Simulation summary

r2SCAN+rVV10 with HSE06 band edges gives BeO(10-10) on MgO(100) a valence band discontinuity ΔEv (positive if higher in BeO) of -1.16 eV and a conduction band discontinuity ΔEc (positive if higher in BeO) of 1.74 eV.